{"formula": "Ag2ZnBr4", "sg": "I-4, no. 82", "xc": "PBEsol", "stiffness matrix element C13 [GPa]": 12.32, "stiffness matrix element C33 [GPa]": 16.93, "stiffness matrix element C44 [GPa]": 6.98, "Hill-averaged Poisson ratio": 0.336, "polycrystalline longitudinal sound velocity [km/s]": 2.165, "polycrystalline transverse sound velocity [km/s]": 1.077}
{"formula": "TiRuCu", "sg": "I4mm, no. 107", "xc": "PBEsol", "stiffness matrix element C13 [GPa]": 152.2, "stiffness matrix element C33 [GPa]": 251.1, "stiffness matrix element C44 [GPa]": 67.40, "Drude plasma energy ħω_p averaged over directions [eV]": 3.865, "unscreened plasma energy in the basal plane [eV]": 3.219, "Drude plasma frequency for light polarized along c [eV]": 4.909}
{"formula": "Sr2MgCu", "sg": "P4mm, no. 99", "xc": "PBEsol", "stiffness matrix element C13 [GPa]": 16.53, "stiffness matrix element C33 [GPa]": 39.78, "stiffness matrix element C44 [GPa]": 13.11, "Drude plasma energy ħω_p averaged over directions [eV]": 3.752, "unscreened plasma energy in the basal plane [eV]": 3.613, "Drude plasma frequency for light polarized along c [eV]": 4.017}
{"formula": "Ca3AsBrCl2", "sg": "P4/mmm, no. 123", "xc": "PBEsol", "stiffness matrix element C13 [GPa]": 12.77, "stiffness matrix element C33 [GPa]": 99.21, "stiffness matrix element C44 [GPa]": 19.35, "Hill-averaged Poisson ratio": 0.232, "polycrystalline longitudinal sound velocity [km/s]": 4.978, "polycrystalline transverse sound velocity [km/s]": 2.942}
{"formula": "CdSb2", "sg": "P43212", "xc": "PBEsol", "stiffness matrix element C13 [GPa]": 28.66, "stiffness matrix element C33 [GPa]": 57.75, "stiffness matrix element C44 [GPa]": 16.18, "Hill-averaged Poisson ratio": 0.319, "polycrystalline longitudinal sound velocity [km/s]": 3.249, "polycrystalline transverse sound velocity [km/s]": 1.677}
{"formula": "ordered Sc0.5Al0.5N", "sg": "R-3m, no. 166", "xc": "PBEsol", "stiffness matrix element C13 [GPa]": 91.73, "stiffness matrix element C33 [GPa]": 525.6, "stiffness matrix element C44 [GPa]": 156.7, "Hill-averaged Poisson ratio": 0.210, "polycrystalline longitudinal sound velocity [km/s]": 10.34, "polycrystalline transverse sound velocity [km/s]": 6.261}
{"formula": "Ca3SeTe2", "sg": "P-3m1, no. 164", "xc": "PBEsol", "stiffness matrix element C13 [GPa]": 29.96, "stiffness matrix element C33 [GPa]": 72.07, "stiffness matrix element C44 [GPa]": 35.74, "Hill-averaged Poisson ratio": 0.236, "polycrystalline longitudinal sound velocity [km/s]": 4.340, "polycrystalline transverse sound velocity [km/s]": 2.550}
{"formula": "Zn3Se2Te", "sg": "P3m1, no. 156", "xc": "PBEsol", "stiffness matrix element C13 [GPa]": 33.69, "stiffness matrix element C33 [GPa]": 114.9, "stiffness matrix element C44 [GPa]": 21.57, "Hill-averaged Poisson ratio": 0.306, "polycrystalline longitudinal sound velocity [km/s]": 4.116, "polycrystalline transverse sound velocity [km/s]": 2.178}
{"formula": "HgSnSe2", "sg": "P4/mmm, no. 123", "xc": "PBEsol", "stiffness matrix element C13 [GPa]": 33.39, "stiffness matrix element C33 [GPa]": 124.2, "stiffness matrix element C44 [GPa]": 15.27, "Hill-averaged Poisson ratio": 0.336, "polycrystalline longitudinal sound velocity [km/s]": 3.389, "polycrystalline transverse sound velocity [km/s]": 1.685}
{"formula": "AuAlI4", "sg": "I-4, no. 82", "xc": "N12", "stiffness matrix element C13 [GPa]": 2.92, "stiffness matrix element C33 [GPa]": 9.91, "stiffness matrix element C44 [GPa]": 4.63, "Hill-averaged Poisson ratio": 0.102, "polycrystalline longitudinal sound velocity [km/s]": 1.236, "polycrystalline transverse sound velocity [km/s]": 0.823}
{"formula": "CdAl4P4S", "sg": "R3m, no. 160", "xc": "PBEsol", "stiffness matrix element C13 [GPa]": 47.49, "stiffness matrix element C33 [GPa]": 156.6, "stiffness matrix element C44 [GPa]": 33.05, "Hill-averaged Poisson ratio": 0.295, "polycrystalline longitudinal sound velocity [km/s]": 6.713, "polycrystalline transverse sound velocity [km/s]": 3.619}
{"formula": "BaCdOSe", "sg": "P63mc, no. 186", "xc": "PBEsol", "stiffness matrix element C13 [GPa]": 35.30, "stiffness matrix element C33 [GPa]": 59.11, "stiffness matrix element C44 [GPa]": 22.46, "Hill-averaged Poisson ratio": 0.322, "polycrystalline longitudinal sound velocity [km/s]": 3.681, "polycrystalline transverse sound velocity [km/s]": 1.887}
{"formula": "Ba2PI", "sg": "R-3m", "xc": "PBEsol", "stiffness matrix element C13 [GPa]": 20.00, "stiffness matrix element C33 [GPa]": 41.35, "stiffness matrix element C44 [GPa]": 17.92, "Hill-averaged Poisson ratio": 0.273, "polycrystalline longitudinal sound velocity [km/s]": 3.251, "polycrystalline transverse sound velocity [km/s]": 1.815}
{"formula": "Sc2PtPd", "sg": "P4/mmm, no. 123", "xc": "HSE12s", "stiffness matrix element C13 [GPa]": 114.1, "stiffness matrix element C33 [GPa]": 145.9, "stiffness matrix element C44 [GPa]": 46.67, "Hill-averaged Poisson ratio": 0.365, "polycrystalline longitudinal sound velocity [km/s]": 4.467, "polycrystalline transverse sound velocity [km/s]": 2.060}
{"formula": "Zr2MoAu", "sg": "P4/mmm, no. 123", "xc": "PBEsol", "stiffness matrix element C13 [GPa]": 121.6, "stiffness matrix element C33 [GPa]": 190.7, "stiffness matrix element C44 [GPa]": 36.52, "Hill-averaged Poisson ratio": 0.381, "polycrystalline longitudinal sound velocity [km/s]": 4.435, "polycrystalline transverse sound velocity [km/s]": 1.948}
{"formula": "MgTaRh2", "sg": "I4/mmm, no. 139", "xc": "PBEsol", "stiffness matrix element C13 [GPa]": 180.8, "stiffness matrix element C33 [GPa]": 269.3, "stiffness matrix element C44 [GPa]": 100.7, "Drude plasma energy ħω_p averaged over directions [eV]": 4.372, "unscreened plasma energy in the basal plane [eV]": 1.959, "Drude plasma frequency for light polarized along c [eV]": 7.048}